First-principles data

At the GGA-PBEsol level, the (100) surface plane of orthorhombic Fe3N2 (No. 62) (5.7-Å-thick slab) (remark: doubtful) shows a surface energy γ of 1.43 J/m^2.
According to HSE, the (11-20) surface plane of trigonal CsLiZrF6 (No. 149) (8.2-Å-thick slab) has a surface energy γ of 0.51 J/m^2.
According to HSE, the (111) surface of ceria (CeO2) (Fm-3m) (6.2 Å film) has a surface energy γ of 0.78 J/m^2. In experiments on CeO2 (Fm-3m), the mean surface energy is 0.86 J/m² (surface enthalpy, hydrated surface, averaged over facets, calorimetry on nanoparticles).
At the PET-OMat-S (machine-learned potential) level, the (100) surface plane of tetragonal SrMg2InGe (No. 107) (9.1-Å-thick slab) shows a surface energy γ of 0.70 J/m^2.
According to EAM (force field), the (110) surface of TiTa2Mo3 (P4/mmm) (4.5 Å film) has a surface energy γ of 1.98 J/m^2.
According to DFT-LDA, the (111) surface plane of vacancy-ordered double perovskite Cs2TeCl6 (No. 225) (18.1-Å-thick slab) (remark: doubtful: it includes the strain energy of another functional's geometry) has a surface energy γ of 0.11 J/m^2.
According to r²SCAN, the (11-20) surface plane of rhombohedral Sc2SbS (No. 160) (7.4-Å-thick slab) has a surface energy γ of 0.98 J/m^2.
At the vdW-DF level, the (110) surface of NbMnRuIr (F-43m) (6.5 Å film) (remark: doubtful: it includes the strain energy of another functional's geometry) shows a surface energy γ of 2.16 J/m^2.
At the r2SCAN+D4 level, the (100) surface plane of tetragonal BaGaAlTe4 (No. 125) (12.6-Å-thick slab) (remark: doubtful: it includes the strain energy of another functional's geometry) shows a surface energy γ of 0.30 J/m^2.
At the HSE level, the (10-10) surface of Sr2Ag6Sn (P-3m1) (10.3 Å film) (remark: doubtful: it includes the strain energy of another functional's geometry) shows a surface energy γ of 0.63 J/m^2.
At the HSE level, the (110) surface plane of orthorhombic Pd2B (No. 58) (13.8-Å-thick slab) (remark: doubtful: it includes the strain energy of another functional's geometry) shows a surface energy γ of 1.35 J/m^2.
According to r²SCAN, the (10-10) surface plane of trigonal Co2Ni2Cu (No. 164) (6.4-Å-thick slab) (remark: doubtful: it includes the strain energy of another functional's geometry) has a surface energy γ of 2.62 J/m^2.